We ran r2SCAN+rVV10 on Si3S7 in P1 and found that its formation energy is -0.66 eV per atom.
We ran r²SCAN on AgScMoO5 in Pna21 and found that its formation energy is -2.25 eV per atom.
When RhGaSb in Cmce is calculated with the learned potential PET-MAD, at its own relaxed structure and not DFT's, the volume in a learned potential, at its own relaxed structure is 18.57 Å³ per atom, the formation energy in a learned potential, at its own relaxed structures is -0.355 eV per atom and the energy above rivals in a learned potential, at its own relaxed structures is 202 meV per atom.
When PtC in P312 is calculated with r2SCAN+rVV10, the calculated band gap is 0.00 eV.
We ran r²SCAN on Ir2Au3 in I4/mmm and found that its largest atomic moment is 0.81 μB, its magnetisation is 0.00 T, its size of the spin polarisation at Fermi level is 0.00 % and its lead of parallel spins over the best other order is -4 meV per magnetic atom.
We ran r2SCAN+U on FeTiO3F in Cc and found that its volume is 10.8 Å³ per atom.
We ran diffusion Monte Carlo on cohesion (with LDA's fixed nodes) on Ba2C3 in C2/m and found that its cohesive energy by diffusion Monte Carlo is 5.40 eV per atom.
We ran r²SCAN on a (011) slab of TaNbO4 in Pc (remark: may be polar) and found that its surface energy is 1.27 J/m².
When TiW2O7 in P1 is calculated with r2SCAN+U+rVV10, the volume is 13.1 Å³ per atom.
We ran r2SCAN+U on Li4Zn7CoMo8Re4O48 in R3m and found that its formation energy is -1.83 eV per atom.
When K2HgTe2 in I-42d is calculated with r2SCAN+rVV10, the bulk modulus is 24 GPa.
When MnRuO4 in I4_1md is calculated with r²SCAN, the spin polarisation of a current along its best direction is 17 %, the largest altermagnetic splitting is 0.68 eV, the mean altermagnetic splitting is 0.147 eV and the lead of the best altermagnetic order over the best other is 14.5 meV per magnetic atom.
We ran r2SCAN+rVV10 on AuSbTe3 in P2_1/m and found that its formation energy is -0.05 eV per atom.
We ran r2SCAN+U on CoGaO3 in C2/m (no spin) and found that its formation energy is -1.64 eV per atom.
Measurements on VO2 (P21/c) find a density of 4.65 g/cm³ (specific gravity). When VO2(M1) in P21/c is calculated with r2SCAN+U, the density is 4.64 g/cm³ and the energy above competing phases is 9 meV/atom.
We ran r²SCAN on CsMn2SbBr2 in Cmcm and found that its magnetic moment is 0.00 μB per atom.